Relaxed structures from a DFT study of these cases:
- H2 adsorbed on β-Si3N4(0001) with 6.0 OH and 6.0 NH per nm², carrying the product of Mo(cht)(CO)3 → Mo(cht)(CO)2* + CO
- the reaction Mo(cht)(CO)2* + H2 → Mo(cht)(CO)2(H2) (which leaves the surface) on β-Si3N4(0001) with 6.0 OH and 6.0 NH per nm², carrying the product of Mo(cht)(CO)3 → Mo(cht)(CO)2* + CO
- the reaction Mo(cht)(CO)2* + H2 → MoH(CO)2(cht·H)* on β-Si3N4(0001) with 6.0 OH and 6.0 NH per nm², carrying the product of Mo(cht)(CO)3 → Mo(cht)(CO)2* + CO
- the reaction Mo(cht)(CO)2* + H2 → Mo(cht)(CO)(H2)* + CO on β-Si3N4(0001) with 6.0 OH and 6.0 NH per nm², carrying the product of Mo(cht)(CO)3 → Mo(cht)(CO)2* + CO

They can include metastable forms and reference structures, such as a clean host or a free molecule. Learned potentials proposed many of the starting structures, and made any amorphous part.

A slab (C9H46MoN60O11Si45), relaxed in r2SCAN+rVV10 with the first 60 atoms held:
172
Lattice="13.1581 0 0 -6.5791 11.3953 0 0 0 27.5" pbc="T T F"
H 10.907 0.976 6
H 6.859 1.361 6
H 1.971 1.461 6
H 4.328 4.775 6
H 0.28 5.159 6
H 8.55 5.26 6
H -2.251 8.573 6
H 6.859 8.958 6
H 1.971 9.058 6
H 4.546 1.866 6.36
H -0.657 2.727 6.36
H 9.268 3.005 6.359
H -2.033 5.664 6.36
H 5.922 6.525 6.36
H 2.69 6.803 6.359
H 4.546 9.463 6.36
H -0.657 10.323 6.36
H -3.89 10.602 6.359
N 8.772 0 7.197
Si 10.487 0.212 7.197
Si 7.731 1.378 7.197
Si 1.52 2.207 7.197
N -0.203 2.392 7.197
N 4.609 2.426 7.197
N 8.752 2.779 7.197
N 2.193 3.798 7.197
Si 3.908 4.011 7.197
Si 1.152 5.177 7.197
Si 8.099 6.006 7.197
N -1.97 6.225 7.197
N 6.376 6.19 7.197
N 2.173 6.577 7.197
N -4.386 7.597 7.197
Si -2.672 7.809 7.197
Si 7.731 8.975 7.197
Si 1.52 9.804 7.197
N -0.203 9.989 7.197
N 4.609 10.023 7.197
N -4.406 10.375 7.197
N 4.386 0 8.649
N 10.985 1.02 8.649
N 1.97 1.372 8.649
N 6.782 1.406 8.649
Si 5.059 1.591 8.649
Si -1.152 2.42 8.649
Si 9.251 3.586 8.649
N -2.193 3.798 8.649
N 4.406 4.818 8.649
N 0.203 5.205 8.649
N 8.549 5.171 8.649
Si -1.52 5.39 8.649
Si 5.427 6.218 8.649
Si 2.672 7.384 8.649
N 4.386 7.597 8.649
N -2.173 8.617 8.649
N 1.97 8.969 8.649
N 6.782 9.003 8.649
Si 5.059 9.188 8.649
Si -1.152 10.017 8.649
Si -3.908 11.183 8.649
Si 10.489 0.201 10.096
Si 7.736 1.388 10.099
Si 1.506 2.211 10.102
N -0.221 2.397 10.101
N 4.612 2.408 10.101
N 8.759 2.793 10.1
N 2.192 3.801 10.117
Si 3.913 3.998 10.099
Si 1.163 5.192 10.097
Si 8.085 6.007 10.098
N -1.965 6.207 10.099
N 6.361 6.189 10.098
N 2.189 6.59 10.1
N -4.378 7.594 10.119
Si -2.662 7.795 10.094
Si 7.742 8.981 10.097
Si 1.505 9.804 10.1
N -0.221 10.001 10.099
N 4.616 10.009 10.099
N -4.399 10.388 10.104
N 2.189 11.393 10.116
N 10.962 1.019 11.538
N 4.416 4.793 11.55
N 0.22 5.235 11.548
N -2.147 8.592 11.545
N 6.802 8.974 11.542
N 1.944 1.385 11.558
N 6.792 1.423 11.551
Si 5.069 1.591 11.57
Si -1.169 2.402 11.562
Si 9.245 3.603 11.561
N 8.528 5.175 11.55
Si -1.498 5.384 11.558
Si 5.416 6.202 11.562
Si 2.673 7.404 11.565
N 1.933 8.966 11.552
Si 5.084 9.186 11.563
Si -1.168 10.02 11.555
Si -3.933 11.201 11.576
N 4.373 0.003 11.667
N -2.193 3.802 11.664
N 4.391 7.594 11.656
N 4.578 10.079 12.918
Si 10.462 0.221 13.004
Si 7.729 1.365 13.013
Si 1.528 2.215 13.029
N -0.176 2.41 12.973
N 4.569 2.449 12.972
N 8.752 2.743 12.974
Si 3.887 4.017 13.016
Si 1.155 5.16 13.013
Si 8.12 6.011 13.017
N -2.011 6.239 12.973
N 6.419 6.211 12.97
N 2.186 6.535 12.974
Si -2.69 7.82 12.993
Si 7.716 8.942 13.011
Si 1.549 9.81 13.023
N -0.178 10.021 12.98
N -4.44 10.318 12.956
N 8.763 0.002 13.128
N 2.189 3.802 13.131
N -4.369 7.59 13.152
H 9.53 2.629 13.625
H -0.487 3.119 13.637
H -2.523 5.618 13.601
H 2.966 6.427 13.624
H 6.1 6.906 13.644
H -0.443 10.788 13.604
H 4.179 1.838 13.689
H -3.808 10.431 13.746
H 4.629 9.554 13.782
H -1.211 9.094 13.964
H -0.616 5.73 14.123
H 8.47 4.228 14.23
H 1.884 8.005 14.19
O 10.901 1.086 14.32
O 6.798 1.278 14.345
H 11.826 1.372 14.264
O 4.337 4.894 14.319
O 0.147 5.146 14.3
H 5.26 5.185 14.254
O 8.65 5.18 14.323
O -2.088 8.7 14.259
O 6.668 8.833 14.26
O 2.002 8.961 14.336
O 2.055 1.451 14.361
H 6.076 1.912 14.427
H 1.606 0.666 14.699
H 6.87 9.405 15.02
H -0.406 7.121 15.894
O 4.56 1.096 16.042
O -5.346 10.549 16.043
C -2.157 11.338 16.063
C -4.26 10.071 16.163
Mo -2.498 9.438 16.378
H 0.79 9.037 16.461
C -0.8 7.701 16.724
H -2.431 6.309 16.785
C -0.093 8.826 17.054
C -2.079 7.248 17.197
C -2.964 7.906 18.068
H -3.911 7.404 18.236
H 0.291 10.565 18.204
C -0.327 9.67 18.279
C -1.776 10.1 18.394
C -2.854 9.218 18.604
H -1.935 11.11 18.754
H -3.75 9.609 19.072
H -0.004 9.132 19.181
H 4.201 4.737 19.702
H 4.283 4.835 20.433

A slab (C9H46MoN60O11Si45), relaxed in r2SCAN+rVV10 with the first 60 atoms held:
172
Lattice="13.1581 0 0 -6.5791 11.3953 0 0 0 27.5" pbc="T T F"
H 10.907 0.976 6
H 6.859 1.361 6
H 1.971 1.461 6
H 4.328 4.775 6
H 0.28 5.159 6
H 8.55 5.26 6
H -2.251 8.573 6
H 6.859 8.958 6
H 1.971 9.058 6
H 4.546 1.866 6.36
H -0.657 2.727 6.36
H 9.268 3.005 6.359
H -2.033 5.664 6.36
H 5.922 6.525 6.36
H 2.69 6.803 6.359
H 4.546 9.463 6.36
H -0.657 10.323 6.36
H -3.89 10.602 6.359
N 8.772 0 7.197
Si 10.487 0.212 7.197
Si 7.731 1.378 7.197
Si 1.52 2.207 7.197
N -0.203 2.392 7.197
N 4.609 2.426 7.197
N 8.752 2.779 7.197
N 2.193 3.798 7.197
Si 3.908 4.011 7.197
Si 1.152 5.177 7.197
Si 8.099 6.006 7.197
N -1.97 6.225 7.197
N 6.376 6.19 7.197
N 2.173 6.577 7.197
N -4.386 7.597 7.197
Si -2.672 7.809 7.197
Si 7.731 8.975 7.197
Si 1.52 9.804 7.197
N -0.203 9.989 7.197
N 4.609 10.023 7.197
N -4.406 10.375 7.197
N 4.386 0 8.649
N 10.985 1.02 8.649
N 1.97 1.372 8.649
N 6.782 1.406 8.649
Si 5.059 1.591 8.649
Si -1.152 2.42 8.649
Si 9.251 3.586 8.649
N -2.193 3.798 8.649
N 4.406 4.818 8.649
N 0.203 5.205 8.649
N 8.549 5.171 8.649
Si -1.52 5.39 8.649
Si 5.427 6.218 8.649
Si 2.672 7.384 8.649
N 4.386 7.597 8.649
N -2.173 8.617 8.649
N 1.97 8.969 8.649
N 6.782 9.003 8.649
Si 5.059 9.188 8.649
Si -1.152 10.017 8.649
Si -3.908 11.183 8.649
Si 10.488 0.201 10.096
Si 7.736 1.389 10.099
Si 1.506 2.21 10.102
N -0.221 2.397 10.101
N 4.612 2.408 10.101
N 8.76 2.792 10.1
N 2.192 3.8 10.117
Si 3.913 3.998 10.099
Si 1.163 5.192 10.096
Si 8.085 6.006 10.097
N -1.965 6.207 10.099
N 6.361 6.188 10.099
N 2.189 6.59 10.1
N -4.379 7.594 10.119
Si -2.662 7.795 10.094
Si 7.741 8.981 10.097
Si 1.505 9.804 10.1
N -0.221 10.001 10.099
N 4.616 10.009 10.099
N -4.398 10.388 10.104
N 2.189 11.393 10.116
N 10.962 1.019 11.538
N 0.221 5.236 11.547
N 8.529 5.175 11.549
N -2.147 8.592 11.545
N 6.802 8.974 11.541
N 1.943 1.384 11.557
N 6.792 1.425 11.552
Si 5.069 1.591 11.571
Si -1.169 2.402 11.562
Si 9.247 3.602 11.56
N 4.415 4.792 11.551
Si -1.498 5.384 11.558
Si 5.417 6.201 11.563
Si 2.673 7.404 11.565
N 1.932 8.965 11.552
Si 5.083 9.186 11.563
Si -1.168 10.02 11.555
Si -3.933 11.201 11.576
N 4.373 0.003 11.667
N -2.191 3.802 11.663
N 4.392 7.593 11.656
N 4.577 10.078 12.917
Si 10.462 0.22 13.004
Si 7.73 1.366 13.014
Si 1.528 2.214 13.028
N -0.177 2.409 12.973
N 4.565 2.447 12.973
N 8.757 2.742 12.974
Si 3.886 4.017 13.017
Si 1.155 5.16 13.012
Si 8.12 6.011 13.015
N -2.012 6.239 12.973
N 6.42 6.208 12.968
N 2.187 6.534 12.974
Si -2.69 7.82 12.993
Si 7.716 8.942 13.011
Si 1.548 9.81 13.024
N -0.179 10.023 12.98
N -4.438 10.317 12.955
N 8.762 0.002 13.13
N 2.187 3.802 13.131
N -4.369 7.591 13.154
H 9.537 2.625 13.622
H -0.488 3.118 13.637
H -2.525 5.617 13.6
H 2.967 6.426 13.624
H -0.443 10.792 13.602
H 4.173 1.835 13.688
H 6.098 6.893 13.651
H -3.805 10.428 13.745
H 4.635 9.555 13.782
H -1.211 9.097 13.962
H -0.618 5.73 14.12
H 8.477 4.226 14.223
H 1.883 8.005 14.189
O 10.902 1.084 14.32
O 6.798 1.282 14.344
H 11.827 1.371 14.264
O 4.328 4.892 14.325
O 0.146 5.146 14.299
H 5.255 5.171 14.289
O 8.655 5.178 14.32
O -2.087 8.701 14.258
O 6.665 8.837 14.257
O 2 8.96 14.337
O 2.055 1.45 14.361
H 6.072 1.914 14.42
H 1.608 0.663 14.695
H 6.874 9.396 15.025
H -0.418 7.101 15.884
O 4.563 1.086 16.049
O -5.343 10.54 16.049
C -2.154 11.329 16.07
H 6.931 6.218 16.151
C -4.258 10.061 16.166
H 6.268 6.379 16.45
Mo -2.496 9.427 16.379
H 0.785 9.014 16.456
C -0.808 7.68 16.717
H -2.443 6.291 16.782
C -0.096 8.802 17.05
C -2.088 7.23 17.192
C -2.97 7.891 18.065
H -3.918 7.392 18.234
H 0.302 10.524 18.22
C -0.325 9.636 18.283
C -1.771 10.077 18.398
C -2.854 9.202 18.604
H -1.923 11.088 18.76
H -3.75 9.595 19.071
H -0.011 9.084 19.18

A slab (C9H44MoN60O11Si45), relaxed in r2SCAN+rVV10 with the first 60 atoms held:
170
Lattice="13.1581 0 0 -6.5791 11.3953 0 0 0 27.5" pbc="T T F"
H 10.907 0.976 6
H 6.859 1.361 6
H 1.971 1.461 6
H 4.328 4.775 6
H 0.28 5.159 6
H 8.55 5.26 6
H -2.251 8.573 6
H 6.859 8.958 6
H 1.971 9.058 6
H 4.546 1.866 6.36
H -0.657 2.727 6.36
H 9.268 3.005 6.359
H -2.033 5.664 6.36
H 5.922 6.525 6.36
H 2.69 6.803 6.359
H 4.546 9.463 6.36
H -0.657 10.323 6.36
H -3.89 10.602 6.359
N 8.772 0 7.197
Si 10.487 0.212 7.197
Si 7.731 1.378 7.197
Si 1.52 2.207 7.197
N -0.203 2.392 7.197
N 4.609 2.426 7.197
N 8.752 2.779 7.197
N 2.193 3.798 7.197
Si 3.908 4.011 7.197
Si 1.152 5.177 7.197
Si 8.099 6.006 7.197
N -1.97 6.225 7.197
N 6.376 6.19 7.197
N 2.173 6.577 7.197
N -4.386 7.597 7.197
Si -2.672 7.809 7.197
Si 7.731 8.975 7.197
Si 1.52 9.804 7.197
N -0.203 9.989 7.197
N 4.609 10.023 7.197
N -4.406 10.375 7.197
N 4.386 0 8.649
N 10.985 1.02 8.649
N 1.97 1.372 8.649
N 6.782 1.406 8.649
Si 5.059 1.591 8.649
Si -1.152 2.42 8.649
Si 9.251 3.586 8.649
N -2.193 3.798 8.649
N 4.406 4.818 8.649
N 0.203 5.205 8.649
N 8.549 5.171 8.649
Si -1.52 5.39 8.649
Si 5.427 6.218 8.649
Si 2.672 7.384 8.649
N 4.386 7.597 8.649
N -2.173 8.617 8.649
N 1.97 8.969 8.649
N 6.782 9.003 8.649
Si 5.059 9.188 8.649
Si -1.152 10.017 8.649
Si -3.908 11.183 8.649
Si 10.488 0.201 10.097
Si 7.737 1.39 10.1
Si 1.504 2.209 10.1
N -0.22 2.396 10.097
N 4.613 2.408 10.101
N 8.76 2.792 10.096
N 2.193 3.799 10.122
Si 3.914 3.996 10.099
Si 1.165 5.193 10.098
Si 8.084 6.008 10.096
N -1.964 6.209 10.097
N 6.36 6.192 10.098
N 2.19 6.592 10.102
N -4.382 7.596 10.119
Si -2.663 7.796 10.097
Si 7.74 8.984 10.102
Si 1.504 9.804 10.101
N -0.221 9.995 10.098
N 4.618 10.009 10.102
N -4.398 10.389 10.104
N 2.189 11.394 10.119
N 10.965 1.016 11.539
N 0.225 5.236 11.55
N 8.521 5.174 11.546
N -2.152 8.587 11.549
N 1.936 1.378 11.558
N 6.799 1.435 11.557
Si 5.076 1.587 11.567
Si -1.174 2.406 11.552
Si 9.247 3.606 11.553
N -2.193 3.802 11.643
N 4.417 4.788 11.553
Si -1.495 5.381 11.552
Si 5.414 6.201 11.56
Si 2.674 7.41 11.566
N 1.94 8.974 11.556
N 6.807 9.001 11.561
Si 5.083 9.191 11.569
Si -1.163 10.008 11.561
Si -3.918 11.204 11.569
N 4.382 0 11.651
N 4.394 7.597 11.655
N 4.59 10.079 12.929
Si 10.473 0.223 13.012
Si 7.74 1.373 13.019
Si 1.517 2.225 13.02
N -0.182 2.437 12.955
N 4.56 2.435 12.974
N 8.772 2.744 12.966
Si 3.888 4.011 13.02
Si 1.156 5.168 13.019
Si 8.118 6.013 13.011
N -2.012 6.22 12.963
N 6.414 6.215 12.968
N 2.192 6.538 12.974
Si -2.674 7.802 13.006
Si 7.742 8.953 13.015
Si 1.545 9.821 13.027
N -0.168 10.038 12.968
N -4.392 10.328 12.98
N 8.773 0.01 13.15
N -4.37 7.59 13.143
N 2.188 3.804 13.153
H 9.552 2.637 13.614
H -0.5 3.138 13.623
H -2.505 5.597 13.604
H 2.969 6.436 13.627
H 6.104 6.936 13.619
H -3.62 10.267 13.644
H -0.484 10.758 13.62
H 4.128 1.806 13.653
H 4.689 9.58 13.805
H 8.463 4.225 14.212
H 5.274 5.197 14.217
H -0.589 5.764 14.171
H 1.873 8.019 14.204
H -1.302 9.04 14.153
H 1.854 0.452 14.264
O 10.928 1.088 14.324
O 1.984 1.409 14.347
H 11.854 1.371 14.257
H 6.027 1.94 14.279
O 4.361 4.881 14.32
O 0.162 5.16 14.316
O 8.634 5.177 14.317
O -2.174 8.632 14.314
O 6.716 8.906 14.298
O 1.985 8.975 14.349
O 6.802 1.362 14.351
O 4.379 0.088 15.12
H 7.174 8.832 15.148
H 0.096 8.834 15.978
C -2.087 11.018 16.182
O -4.632 9 16.564
H -1.428 7.244 16.815
C -0.175 8.943 17.021
H 0.829 10.809 17.002
C -3.667 9.365 17.109
C -1.075 7.975 17.533
C 0.36 10.097 17.676
Mo -1.977 9.998 17.828
C -1.659 7.918 18.838
H -2.495 7.231 18.924
C 0.132 10.506 18.973
H 7.043 0.114 19.221
C -1.453 8.788 19.89
C -0.194 9.589 20.129
H 0.654 8.924 20.344
H -2.136 8.69 20.727
H -0.339 10.198 21.021

A slab (C9H46MoN60O11Si45), relaxed in r2SCAN+rVV10 with the first 60 atoms held:
172
Lattice="13.1581 0 0 -6.5791 11.3953 0 0 0 27.5" pbc="T T F"
H 10.907 0.976 6
H 6.859 1.361 6
H 1.971 1.461 6
H 4.328 4.775 6
H 0.28 5.159 6
H 8.55 5.26 6
H -2.251 8.573 6
H 6.859 8.958 6
H 1.971 9.058 6
H 4.546 1.866 6.36
H -0.657 2.727 6.36
H 9.268 3.005 6.359
H -2.033 5.664 6.36
H 5.922 6.525 6.36
H 2.69 6.803 6.359
H 4.546 9.463 6.36
H -0.657 10.323 6.36
H -3.89 10.602 6.359
N 8.772 0 7.197
Si 10.487 0.212 7.197
Si 7.731 1.378 7.197
Si 1.52 2.207 7.197
N -0.203 2.392 7.197
N 4.609 2.426 7.197
N 8.752 2.779 7.197
N 2.193 3.798 7.197
Si 3.908 4.011 7.197
Si 1.152 5.177 7.197
Si 8.099 6.006 7.197
N -1.97 6.225 7.197
N 6.376 6.19 7.197
N 2.173 6.577 7.197
N -4.386 7.597 7.197
Si -2.672 7.809 7.197
Si 7.731 8.975 7.197
Si 1.52 9.804 7.197
N -0.203 9.989 7.197
N 4.609 10.023 7.197
N -4.406 10.375 7.197
N 4.386 0 8.649
N 10.985 1.02 8.649
N 1.97 1.372 8.649
N 6.782 1.406 8.649
Si 5.059 1.591 8.649
Si -1.152 2.42 8.649
Si 9.251 3.586 8.649
N -2.193 3.798 8.649
N 4.406 4.818 8.649
N 0.203 5.205 8.649
N 8.549 5.171 8.649
Si -1.52 5.39 8.649
Si 5.427 6.218 8.649
Si 2.672 7.384 8.649
N 4.386 7.597 8.649
N -2.173 8.617 8.649
N 1.97 8.969 8.649
N 6.782 9.003 8.649
Si 5.059 9.188 8.649
Si -1.152 10.017 8.649
Si -3.908 11.183 8.649
Si 10.488 0.201 10.096
Si 7.736 1.388 10.099
Si 1.506 2.21 10.102
N -0.221 2.397 10.101
N 4.612 2.409 10.101
N 8.76 2.793 10.1
N 2.192 3.8 10.117
Si 3.913 3.998 10.099
Si 1.163 5.191 10.097
Si 8.085 6.007 10.097
N -1.965 6.207 10.099
N 6.361 6.188 10.098
N 2.189 6.59 10.1
N -4.378 7.594 10.119
Si -2.662 7.795 10.094
Si 7.742 8.981 10.097
Si 1.505 9.804 10.1
N -0.221 10.001 10.099
N 4.616 10.009 10.099
N -4.398 10.389 10.104
N 2.189 11.393 10.116
N 10.962 1.02 11.537
N 0.22 5.236 11.548
N 8.529 5.176 11.549
N -2.147 8.592 11.545
N 6.802 8.974 11.541
N 1.944 1.384 11.558
N 6.792 1.424 11.552
Si 5.069 1.591 11.571
Si -1.169 2.402 11.562
Si 9.246 3.603 11.56
N 4.415 4.793 11.551
Si -1.498 5.384 11.558
Si 5.417 6.201 11.563
Si 2.674 7.404 11.565
N 1.933 8.965 11.551
Si 5.084 9.186 11.563
Si -1.168 10.02 11.555
Si -3.932 11.201 11.577
N 4.374 0.003 11.667
N -2.192 3.802 11.664
N 4.392 7.594 11.656
N 4.578 10.079 12.917
Si 10.463 0.221 13.003
Si 7.73 1.365 13.013
Si 1.527 2.215 13.029
N -0.177 2.41 12.973
N 4.568 2.449 12.973
N 8.754 2.743 12.974
Si 3.887 4.018 13.017
Si 1.155 5.161 13.013
Si 8.12 6.012 13.015
N -2.012 6.239 12.973
N 6.42 6.209 12.968
N 2.187 6.535 12.975
Si -2.689 7.82 12.993
Si 7.716 8.943 13.01
Si 1.55 9.81 13.022
N -0.177 10.021 12.979
N -4.438 10.318 12.956
N 8.763 0.002 13.128
N 2.188 3.802 13.131
N -4.368 7.591 13.154
H 9.533 2.626 13.623
H -0.488 3.119 13.637
H -2.523 5.618 13.601
H 2.967 6.426 13.623
H -0.442 10.787 13.604
H 4.178 1.838 13.69
H 6.099 6.895 13.65
H -3.805 10.428 13.746
H 4.643 9.558 13.783
H -1.207 9.093 13.96
H -0.616 5.732 14.126
H 8.475 4.226 14.221
H 1.887 8.005 14.187
O 10.902 1.086 14.319
O 6.799 1.278 14.345
H 11.826 1.373 14.263
O 4.328 4.894 14.324
O 0.147 5.147 14.301
H 5.254 5.175 14.288
O 8.652 5.178 14.319
O -2.083 8.699 14.259
O 6.664 8.837 14.256
O 2.002 8.961 14.335
O 2.052 1.45 14.362
H 6.075 1.911 14.426
H 1.606 0.658 14.688
H 6.88 9.388 15.028
H -0.357 7.166 15.887
O 4.558 1.109 16.04
O -5.344 10.521 16.056
C -2.157 11.351 16.059
H 6.907 6.217 16.155
C -4.252 10.057 16.17
H 6.247 6.397 16.447
H 0.812 9.104 16.441
Mo -2.48 9.448 16.375
C -0.752 7.742 16.719
H -2.356 6.32 16.806
C -0.061 8.879 17.042
C -2.019 7.269 17.207
C -2.91 7.917 18.079
H 0.307 10.619 18.197
H -3.845 7.399 18.26
C -0.301 9.718 18.27
C -1.755 10.13 18.386
C -2.82 9.236 18.605
H -1.927 11.141 18.739
H -3.718 9.613 19.079
H 0.027 9.18 19.17

A slab (C9H46MoN60O11Si45), relaxed in r2SCAN+rVV10 with the first 60 atoms held:
172
Lattice="13.1581 0 0 -6.5791 11.3953 0 0 0 27.5" pbc="T T F"
H 10.907 0.976 6
H 6.859 1.361 6
H 1.971 1.461 6
H 4.328 4.775 6
H 0.28 5.159 6
H 8.55 5.26 6
H -2.251 8.573 6
H 6.859 8.958 6
H 1.971 9.058 6
H 4.546 1.866 6.36
H -0.657 2.727 6.36
H 9.268 3.005 6.359
H -2.033 5.664 6.36
H 5.922 6.525 6.36
H 2.69 6.803 6.359
H 4.546 9.463 6.36
H -0.657 10.323 6.36
H -3.89 10.602 6.359
N 8.772 0 7.197
Si 10.487 0.212 7.197
Si 7.731 1.378 7.197
Si 1.52 2.207 7.197
N -0.203 2.392 7.197
N 4.609 2.426 7.197
N 8.752 2.779 7.197
N 2.193 3.798 7.197
Si 3.908 4.011 7.197
Si 1.152 5.177 7.197
Si 8.099 6.006 7.197
N -1.97 6.225 7.197
N 6.376 6.19 7.197
N 2.173 6.577 7.197
N -4.386 7.597 7.197
Si -2.672 7.809 7.197
Si 7.731 8.975 7.197
Si 1.52 9.804 7.197
N -0.203 9.989 7.197
N 4.609 10.023 7.197
N -4.406 10.375 7.197
N 4.386 0 8.649
N 10.985 1.02 8.649
N 1.97 1.372 8.649
N 6.782 1.406 8.649
Si 5.059 1.591 8.649
Si -1.152 2.42 8.649
Si 9.251 3.586 8.649
N -2.193 3.798 8.649
N 4.406 4.818 8.649
N 0.203 5.205 8.649
N 8.549 5.171 8.649
Si -1.52 5.39 8.649
Si 5.427 6.218 8.649
Si 2.672 7.384 8.649
N 4.386 7.597 8.649
N -2.173 8.617 8.649
N 1.97 8.969 8.649
N 6.782 9.003 8.649
Si 5.059 9.188 8.649
Si -1.152 10.017 8.649
Si -3.908 11.183 8.649
Si 10.488 0.201 10.096
Si 7.736 1.389 10.099
Si 1.506 2.21 10.102
N -0.221 2.397 10.101
N 4.612 2.409 10.101
N 8.76 2.792 10.1
N 2.192 3.8 10.117
Si 3.913 3.998 10.099
Si 1.163 5.192 10.096
Si 8.085 6.006 10.097
N -1.965 6.208 10.099
N 6.361 6.188 10.099
N 2.189 6.59 10.1
N -4.379 7.594 10.119
Si -2.662 7.795 10.094
Si 7.741 8.981 10.097
Si 1.505 9.804 10.1
N -0.221 10.001 10.099
N 4.616 10.009 10.099
N -4.398 10.388 10.104
N 2.189 11.393 10.117
N 10.961 1.019 11.537
N 0.221 5.235 11.547
N 8.529 5.175 11.549
N -2.147 8.592 11.545
N 6.802 8.974 11.542
N 1.944 1.384 11.558
N 6.792 1.425 11.552
Si 5.069 1.592 11.571
Si -1.169 2.402 11.562
Si 9.247 3.603 11.56
N 4.415 4.792 11.551
Si -1.498 5.384 11.558
Si 5.417 6.201 11.563
Si 2.673 7.404 11.565
N 1.932 8.965 11.552
Si 5.083 9.186 11.563
Si -1.168 10.02 11.554
Si -3.932 11.201 11.577
N 4.374 0.003 11.667
N -2.191 3.802 11.664
N 4.391 7.594 11.656
N 4.575 10.078 12.916
Si 10.462 0.221 13.004
Si 7.73 1.366 13.014
Si 1.527 2.214 13.028
N -0.177 2.41 12.973
N 4.567 2.449 12.974
N 8.757 2.742 12.974
Si 3.887 4.018 13.018
Si 1.155 5.16 13.013
Si 8.121 6.011 13.016
N -2.012 6.239 12.973
N 6.42 6.209 12.968
N 2.187 6.534 12.975
Si -2.689 7.82 12.993
Si 7.716 8.943 13.011
Si 1.549 9.81 13.023
N -0.178 10.023 12.98
N -4.437 10.318 12.956
N 8.762 0.002 13.132
N 2.188 3.802 13.131
N -4.369 7.591 13.155
H 9.537 2.624 13.622
H -0.488 3.119 13.637
H -2.524 5.617 13.6
H 2.967 6.425 13.623
H -0.443 10.791 13.602
H 4.174 1.837 13.689
H 6.1 6.895 13.651
H -3.802 10.425 13.745
H 4.636 9.557 13.782
H -1.207 9.096 13.957
H -0.618 5.729 14.121
H 8.479 4.223 14.216
H 1.885 8.004 14.186
O 10.903 1.085 14.319
O 6.797 1.284 14.344
H 11.828 1.373 14.261
O 4.328 4.894 14.325
O 0.146 5.146 14.299
H 5.254 5.176 14.287
O 8.654 5.176 14.319
O -2.083 8.701 14.257
O 6.662 8.839 14.255
O 2 8.959 14.335
O 2.053 1.449 14.361
H 6.072 1.916 14.418
H 1.61 0.656 14.685
H 6.88 9.385 15.03
H -0.395 7.127 15.876
O 4.564 1.095 16.047
O -5.343 10.514 16.064
C -2.153 11.337 16.065
H 6.981 6.216 16.162
C -4.251 10.049 16.173
H 6.365 6.55 16.413
H 0.798 9.054 16.429
Mo -2.481 9.434 16.377
C -0.779 7.704 16.712
H -2.401 6.302 16.801
C -0.074 8.833 17.035
C -2.049 7.246 17.203
C -2.93 7.905 18.077
H 0.328 10.553 18.209
H -3.873 7.4 18.256
C -0.299 9.664 18.271
C -1.746 10.102 18.389
C -2.823 9.222 18.605
H -1.9 11.114 18.744
H -3.72 9.613 19.071
H 0.016 9.11 19.165
